Calculated properties

compound & space group & system & theory & remark & result \\
\hline
Ba2SnTiO6 & P4/mmm & - & DFT-PBEsol & - & average volume per atom 13.4 Å^3/atom \\
KLaSiS4 & P21/m & -1.2% biaxial strain in the (001) plane & DFT-PBEsol & doubtful & directionally averaged hole effective mass (harmonic mean) 0.591 m_e \\
CoHfF6 & Fm-3m & - & DFT-PBEsol & - & ΔH$_f$ -2.94 eV atom⁻¹ \\
perovskite potassium nickel trifluoride & Pm$\bar{3}$m & +1.6% biaxial strain in the (001) plane & DFT-PBEsol & doubtful & strain energy per atom 2.671 meV per atom; average of the two in-plane principal stresses (tension taken as positive) 2.643 GPa \\